formula & case & functional & remark & area-normalised count of contacts from film nitrogen to electrode molybdenum [per nm²] & closest N(film)···Mo(electrode) contact [angstrom] & ⟨d⟩ of N(film)–Mo(electrode) contacts [angstrom] & area-normalised count of contacts from film aluminum to electrode molybdenum [per nm²] & closest Al(film)···Mo(electrode) contact [angstrom] & ⟨d⟩ of Al(film)–Mo(electrode) contacts [angstrom] \\
\hline
a shorted capacitor of wurtzite Al0.67Sc0.33N (0001) between Mo(110) electrodes & 8 cation planes thick, ordered alloy with zigzag chains of the rarer cation, at +1% biaxial strain, bcc Mo strained to fit the film, abrupt single-domain model, at the interface that the polarization points away from & r2SCAN+rVV10 & not checked against measurements & 18.9 & 2.06 & 2.33 & 13.0 & 2.64 & 2.90 \\